Calculated properties

According to TASK, an As dangling bond (backed by two Ga and one As) near the interface of Al2O3 on As-terminated GaAs(001) (1.2 Å from interface 2 on the GaAs side, bottom As-terminated GaAs(001) surface in contact with Al$_{2}$O$_{3}$) (remark: one site in one model; shallow levels aren't counted) has a stable charge state across the GaAs band gap of -1 e.